Calculated properties

initially bare Ag(111), after adsorbing 10.4 Cl per nm², 0.86 nm² cell | r²SCAN+rVV10 (remark: a rebuilt layer, which a real surface needn't reach; from a provisional projection) | mean ICOHP of the intact back bonds to Ag before the modification (lifted surface Ag bonded to 4 Cl of the added atoms) -0.67 eV | mean ICOHP of the intact back bonds to Ag after the modification (lifted surface Ag bonded to 4 Cl of the added atoms) -0.21 eV
amorphous Si3N4 with 4.3 NH2 and 4.3 NH per nm², reaction NH2* + MeSO3H → O3SMe* + NH3 (MeSO3H = methanesulfonic acid), 1.16 nm² cell, gas at 10 Pa | transition-state theory on ωB97M-V//r²SCAN+rVV10 (remark: not checked against measurements; its edge-sharing tetrahedra may be unusually reactive; one patch of a glass that a learned potential made; the slab has a lower form) | Arrhenius activation energy of desorption of the gaseous product (250 °C) 0.24 eV | log10 of the rate constant of desorption of the gaseous product in s⁻¹ (250 °C) 12.3
aluminum nitride (AlN) [P63mc, No. 186], wurtzite-type, stretched along [10-10] with transverse and shear stresses relaxed to zero | r2SCAN | strain energy (at 15% tensile strain) 221.2 meV/atom | strain energy (at 15.6% tensile strain) 237.0 meV/atom
interstitial C at the interfaces of SiO2 with both polar surfaces of 4H-SiC, 0.6 Å into the amorphous SiO2 from interface 2, the C face, (000-1), of 4H-SiC against SiO2, bonded to 1 C + 2 O at charge +2, bonded to 1 C + 1 H + 1 O + 1 Si at charge -2 | HSE06 (remark: one site in one model; includes a wider rearrangement of the stack; this method missed its lab check) | effective correlation energy U (charge +1) -0.98 eV | effective correlation energy U (charge 0) 3.62 eV
one Pt atom on suspended graphene containing a single C vacancy | HSE06+rVV10 on r²SCAN+rVV10 geometries (remark: the same calculation in r2SCAN+rVV10 missed its lab check) | binding energy (at its deepest site, against the free atom, positive if bound) 7.34 eV | energy relative to the free atom (at the transition state for passing through) -4.00 eV | energy relative to an adatom on the pristine sheet (at its deepest site) -5.74 eV | energy relative to an adatom on the pristine sheet (at the transition state for passing through) -2.41 eV
silicon (Si), Sb_Si–N_i, charge +2, atom: Sb with 4 Si at 2.57 to 2.69 Å, part of the defect | HSE06 ΔSCF on r²SCAN geometries (remark: such values missed their lab check, which had only other elements; one k-point can split like atoms by about 0.3 eV) | core-level Sb 3d binding-energy shift (relative to Sb on Si's site at charge +1) 0.29 eV
isolated system of one neutral palladium atom and one neutral tellurium atom, lowest electronic state found, relative to the separated-atom limit | scalar-relativistic ωB97M-V (remark: not checked against measurements) | interaction energy (1.4 Å apart) 44.85 eV | interaction energy (1.5 Å apart) 27.80 eV | interaction energy (1.6 Å apart) 16.78 eV | interaction energy (1.8 Å apart) 5.013 eV | interaction energy (2 Å apart) 0.203 eV | interaction energy (2.2 Å apart) -1.522 eV
Si vacancy near the Si3N4/Si(001) interface, in the silicon, 3.8 Å away from interface 1 | HISS (remark: one site in one model; the defect moves or rebonds away from this site; includes a wider rearrangement of the stack; the carrier is trapped on other atoms nearby; the same calculation in HSE06 missed its lab check) | transition level above valence band of Si (0/-1) 0.86 eV | transition level above valence band of Si (-1/-2) 1.30 eV
gaseous Pt(PMe3), name: (trimethylphosphine)platinum | binary-encounter-Bethe (BEB) theory on Hartree-Fock orbitals with an ωB97M-V threshold (remark: not checked against measurements; its ionization threshold is unsure; Hartree-Fock's electronic state may differ from DFT's) | electron-impact ionization rate coefficient (Maxwellian electrons, kT = 2 eV) 1.6e-15 m³/s | electron-impact ionization rate coefficient (Maxwellian electrons, kT = 3 eV) 8.4e-15 m³/s | electron-impact ionization rate coefficient (Maxwellian electrons, kT = 5 eV) 4e-14 m³/s | electron-impact ionization rate coefficient (Maxwellian electrons, kT = 10 eV) 1.7e-13 m³/s
uncovered (0001) face of cobalt, C atom (in C8H10O2Ru; bonded to 3 H and C; one of 2 alike) of the adsorbed product of the step Ru(dmbd)(CO)3 → Ru(dmbd)(CO)2* + CO* (dmbd = 2,3-dimethylbutadiene), adsorbate coverage of 1.19 per nm² | r²SCAN on r²SCAN+rVV10 geometries (remark: the product may have lower forms) | Bader charge of C (ground state) -0.01 e | Bader charge of C (with the core hole, counting its charge) -1.13 e | adsorbate's gain of Bader electrons with the core hole (which overstates the charge transfer) 0.70
gas-phase dissociative electron attachment e⁻ + MoMeF4 → MoF4⁻ + CH3 | CCSD(T)//ωB97X-D3(BJ) (remark: not checked against measurements) | thermochemical threshold energy at 0 K -0.64 eV
carbon (C) [Fd-3m, No. 227], tensile loading in the [110] direction, uniaxial stress state | r2SCAN (remark: past the first instability in r2SCAN) | true tensile stress (at 20% tensile strain) 118.1 GPa | true tensile stress (at 22.5% tensile strain) 120.5 GPa | true tensile stress (at 25% tensile strain) 120.6 GPa | true tensile stress (at 27.5% tensile strain) 119.0 GPa | true tensile stress (at 30% tensile strain) 115.2 GPa
ABC-type thermal ALD of Ru on Ru(10-15) (A = Ru(acac)2(CO)2, B = O3, C = H2), doses: 10 Pa for 2 s then 100 Pa for 10 s then 100 Pa for 10 s, with 5 s purges, acac: acetylacetonate | a mean-field microkinetic model on optB88-vdW//rev-vdW-DF2 (worse than guessing on published processes) (remark: this model missed its lab check; every site acts as a step edge in the model; the precursor already loosens a ligand as it lands; the model has no sink for the precursor's carbon, so any that stays limits growth; no sign that the precursor is stable) | highest temperature of the ALD window (scanned from 50 to 400 °C) 400 °C
amorphous In-Ga-Zn-O (In:Ga:Zn = 2:1:1), In atom (bonded to 6 O at 2.12 to 2.24 Å), quenched structure 1, no defects | HSE06 on r²SCAN geometries (remark: such values missed their lab check, which had only other elements; a learned potential made the glass) | quadrupole coupling C_Q of ¹¹⁵In 129 MHz
interstitial H2 molecule in amorphous In-Ga-Zn oxide (In:Ga:Zn = 1:2:1), mean over sites beside voids | HSE06 (relaxed in HSE06) (remark: a learned potential made the glass; not checked against measurements) | lowest single-hop barrier (charge 0, from H2 to one H on metal and a hydroxyl) 0.55 eV | lowest single-hop barrier (charge 0, H2 moves to another place) 0.95 eV
clean Au(111) single-crystal surface, ordered monolayer of the thiol C12H10S (R-SH → RS* + ½ H2, R = biphenyl-4-yl), packing density 4.58 molecules/nm², 2 per supercell | optB88-vdW on rev-vdW-DF2 geometries (remark: not checked against measurements; noisy by about 0.05 eV; without the herringbone reconstruction) | work function of the uncoated surface 5.49 eV
ruthenium monosilicide (RuSi) [Pm-3m, No. 221], interstitial hydrogen diffusion, without tunneling correction, p(H2) = 1 bar, dilute limit assumed, compound formation ignored | r²SCAN+rVV10 + harmonic transition-state theory on rescaled r²SCAN geometries and vibrations (remark: not checked against measurements; rough, as the barrier is comparable to kT) | log10 of the permeability in atoms/(m s) (100 °C) -8.4 | log10 of the permeability in atoms/(m s) (400 °C) 4.0 | log10 of the permeability in atoms/(m s) (800 °C) 9.7
zinc-blende SiGe, interstitial zirconium diffusion, an ordered alloy, path: the lowest for long-range travel, charge +1 | HSE06 (remark: a change of spin could lower the barrier; not checked against measurements) | lowest principal value of the saddle's elastic dipole less the ground state's orientation average (positive if it expands the crystal) -1.5 eV | middle principal value of the saddle's elastic dipole less the ground state's orientation average (positive if it expands the crystal) 7.5 eV | highest principal value of the saddle's elastic dipole less the ground state's orientation average (positive if it expands the crystal) 10.9 eV
Mg3Au [P63cm], r2SCAN structure | r²SCAN + SOC + Boltzmann transport with a constant mean free path (remark: not checked against measurements) | transverse orbital magnetoresistance Δρ/ρ (averaged over three axes, with field times mean free path at 100 T nm) 7.8 % | transverse orbital magnetoresistance Δρ/ρ (averaged over three axes, with field times mean free path at 1000 T nm) 100 % | longitudinal orbital magnetoresistance Δρ/ρ (averaged over three axes, with field times mean free path at 100 T nm) 4.3 % | longitudinal orbital magnetoresistance Δρ/ρ (averaged over three axes, with field times mean free path at 1000 T nm) 36 %
tantalum (Ta) [Im-3m, No. 229], Li on Ta's site at the top of the slip by 1/2[1-11] on (110) | RPBE on r²SCAN geometries (remark: not checked against measurements) | segregation energy (on the site nearest the fault plane, negative if bound) -0.194 eV
coherently strained Cu film on bare TaC(100) | rev-vdW-DF2 (remark: the same calculation in r2SCAN+rVV10 missed its lab check on wetting) | energy per atom to add monolayer 1 from the unstrained bulk metal (negative if it wets) 0.61 eV | energy per atom to add monolayer 2 from the unstrained bulk metal -0.20 eV | energy per atom to add monolayer 3 from the unstrained bulk metal 0.11 eV | change in surface energy from the first monolayer, against the bulk metal 0.99 J/m² | binding energy per atom of the first monolayer against free atoms (positive if bound) 2.99 eV
additional F atom in a-Ru50Ta50, in one simulation cell, at the energetically most favorable site, 2.12, 2.17, 2.21 and 2.23 Å from neighboring Ta atoms | r2SCAN (remark: a learned potential made the glass) | Bader charge of F -0.85 e | rough partial volume of F 8.4 Å³ | largest displacement of a host atom (one of Ta) 0.50 Å
alpha-alumina, C_O–Si_Al, charge -1, C1 symmetry, local vibrational mode: the 2nd highest of 2 | PBEsol at r²SCAN's lattice (remark: its lab check passed, but had no case like this) | harmonic wavenumber 941 cm-1
elementary step BH2OC(CH3)(CHC(CH3)(O))(ads) → acac(ads) + BH2(ads) on the Mo(321) surface, acac: acetylacetonate | harmonic transition-state theory on RPBE//rev-vdW-DF2 | log10 of the forward rate constant in s⁻¹ (200 °C) 7.7 | log10 of the forward rate constant in s⁻¹ (300 °C) 8.7 | log10 of the forward rate constant in s⁻¹ (400 °C) 9.3 | log10 of the backward rate constant in s⁻¹ (300 °C, per site at unit coverages) 2.0 | log10 of the reaction probability per collision from the gas (300 °C) 0.0
atomic Cl adsorbed on GaN(0001), with three Cl for every four top Ga atoms, coverage 0.95 per nm², reacted: on 1 Ga, Cl came loose from the slab, and in the surface 4 Ga-Cl bonds opened and 1 Ga-Cl bond formed | RPBE-D3//r²SCAN+rVV10 (remark: not checked against measurements; the slab has an unscreened polarization field; other products may be lower) | reactive adsorption energy from the gas (negative if exothermic) -1.13 eV
Mo(NH2)F3* → Mo(NH)F3* + H* on the Mo/N-terminated β-Mo2N(001) surface | r²SCAN+rVV10//rev-vdW-DF2 (remark: this method puts whole depositions too far uphill; may include the slab's own magnetism) | reaction energy (each species adsorbed separately) 0.12 eV
the aqueous cleavage of the Si-O bond of Si(CH3)2(OH)-OSi(OH)3 (a cluster model of a low-k organosilicate) by OH⁻, 3 further explicit waters, etchant at 1 mol/L, associative path | B3LYP-D4/C-PCM (remark: this method missed its lab check) | Gibbs energy rise at 25 °C (between the two points that set ωB97M-V's barrier) 96.2 kJ/mol
NiAl [Pm-3m], free-standing 2.23 nm thick (110) film, 11 atomic layers, 300 K, current along [001] | PBEsol on rescaled r²SCAN geometries (remark: not checked against measurements) | ballistic conductance per width (Fermi level shifted by -0.2 eV) 26.8 G₀/nm | ballistic conductance per width (Fermi level shifted by -0.1 eV) 26.9 G₀/nm | ballistic conductance per width (Fermi level shifted by +0.1 eV) 27.2 G₀/nm | ballistic conductance per width (Fermi level shifted by +0.2 eV) 26.1 G₀/nm
polar orthorhombic (Pca21) ZrO2, (011) film at 0% biaxial strain | PBEsol (remark: not checked against measurements) | mean static permittivity (at fixed strain) 26.3 | static permittivity normal to the film (at fixed strain) 28.2 | mean optical permittivity 5.52 | static permittivity along the long axis a (at fixed strain) 22.6 | static permittivity along b (at fixed strain) 29.0 | static permittivity along the polar axis c (at fixed strain) 27.4
CO on Ni-terminated delta-Ni2Si(100), cell setting b < a < c, 1.05 nm² surface supercell | rev-vdW-DF2 (remark: the surface itself rearranges; a forced packing, past saturation) | work function (13.4 per nm²) 5.78 eV | mean Bader charge per adsorbate (13.4 per nm²) -0.25 e | work function (14.3 per nm²) 5.85 eV | mean Bader charge per adsorbate (14.3 per nm²) -0.27 e
gaseous HfCp2(NH2)2⁻, doublet, anion of: diamidobis(cyclopentadienyl)hafnium | ωB97X-D3(BJ) (remark: more diffuse functions might bind the anion more; the ion is at best metastable) | zero-point energy 5.860 eV
gaseous Sn(NH2)4 | PBE0-D3(BJ) | dipole moment 0.00 D | HOMO energy -6.98 eV | calculated HOMO-LUMO gap 6.14 eV | zero-point energy 267.0 kJ/mol | standard entropy at 298 K 386 J/(mol K) | harmonic wavenumber of the strongest infrared band 524 cm-1